First-principles data

When Sn2C3Cl4 (P-3m1, no. 164) is calculated with r2SCAN+rVV10, the density ρ is 3.33 g/cm^3, the energy above the lowest-energy combination of other phases is 74 meV atom⁻¹, the cohesive energy E_c is 4.66 eV atom⁻¹ and the density of states at the Fermi level is 0.01 per eV per atom. We ran r2SCAN+rVV10 on WTe (P63/m) and found that its density ρ is 9.48 g/cm^3, its energy above the lowest-energy combination of other phases is 55 meV atom⁻¹, its cohesive energy E_c is 5.48 eV atom⁻¹ and its density of states at the Fermi level is 0.55 per eV per atom. When PtInGa (P4/nmm, no. 129) is calculated with DFT-r2SCAN, the density ρ is 10.71 g/cm^3, the energy above the lowest-energy combination of other phases is 17 meV atom⁻¹, the cohesive energy E_c is 4.24 eV atom⁻¹ and the density of states at the Fermi level is 0.35 per eV per atom. When RbGaTe2 (C2/c) is calculated with r2SCAN+rVV10, the density ρ is 4.55 g/cm^3, the energy above the lowest-energy combination of other phases is 35 meV atom⁻¹ and the cohesive energy E_c is 3.03 eV atom⁻¹. We ran DFT-r2SCAN on NaTi2O4 (Fd-3m, no. 227) and found that its density ρ is 3.77 g/cm^3, its energy above the lowest-energy combination of other phases is 38 meV atom⁻¹, its cohesive energy E_c is 6.11 eV atom⁻¹ and its density of states at the Fermi level is 0.24 per eV per atom. When LiLuMgAs2 (P3m1, no. 156) is calculated with DFT-r2SCAN, the density ρ is 5.68 g/cm^3 and the cohesive energy E_c is 3.84 eV atom⁻¹. When Sc2OSe (P4/mmm, no. 123) is calculated with DFT-PBE, the density ρ is 4.46 g/cm^3, the cohesive energy E_c is 5.55 eV atom⁻¹ and the density of states at the Fermi level is 0.76 per eV per atom. We ran DFT-PBE on AgNiF3 (P63/mmc, no. 194) and found that its density ρ is 5.35 g/cm^3, its energy above the lowest-energy combination of other phases is 113 meV atom⁻¹ and its cohesive energy E_c is 3.44 eV atom⁻¹. When Ir3SeBr7 (P3m1, no. 156) is calculated with r2SCAN+rVV10, the density ρ is 7.31 g/cm^3, the energy above the lowest-energy combination of other phases is 27 meV atom⁻¹ and the cohesive energy E_c is 3.62 eV atom⁻¹. We ran r2SCAN+rVV10 on barium thiosilicate (Pnma, no. 62) and found that its density ρ is 3.94 g/cm^3, its energy above the lowest-energy combination of other phases is -36 meV atom⁻¹ and its cohesive energy E_c is 5.00 eV atom⁻¹. Experiment gives Ba2SiS4 (Pnma) a density of 3.936 g/cm³ (orthorhombic, single crystal, X-ray density). We ran r2SCAN+rVV10 on Ta3CN (P3m1, no. 156) and found that its density ρ is 15.13 g/cm^3, its energy above the lowest-energy combination of other phases is 127 meV atom⁻¹, its cohesive energy E_c is 8.38 eV atom⁻¹ and its density of states at the Fermi level is 0.14 per eV per atom. When CuHgPS4 (Pc) is calculated with r2SCAN+rVV10, the density ρ is 4.98 g/cm^3, the energy above the lowest-energy combination of other phases is -6 meV atom⁻¹ and the cohesive energy E_c is 3.27 eV atom⁻¹. We ran DFT-r2SCAN on MnAg9O2 (P-3m1, no. 164) and found that its density ρ is 9.40 g/cm^3, its energy above the lowest-energy combination of other phases is 26 meV atom⁻¹, its cohesive energy E_c is 3.37 eV atom⁻¹ and its density of states at the Fermi level is 0.30 per eV per atom. We ran r2SCAN+rVV10 on Sr2CrCl6 (C2/m) and found that its density ρ is 3.06 g/cm^3, its energy above the lowest-energy combination of other phases is 33 meV atom⁻¹ and its cohesive energy E_c is 4.12 eV atom⁻¹. We ran DFT-r2SCAN on Sc2CO (R-3m, no. 166) and found that its density ρ is 4.09 g/cm^3, its cohesive energy E_c is 6.75 eV atom⁻¹ and its density of states at the Fermi level is 0.02 per eV per atom. We ran DFT-r2SCAN on Lu6Ta3N7 (R-3m, no. 166) (non-spin-polarized) and found that its density ρ is 12.86 g/cm^3, its cohesive energy E_c is 6.83 eV atom⁻¹ and its density of states at the Fermi level is 0.149 per eV per atom.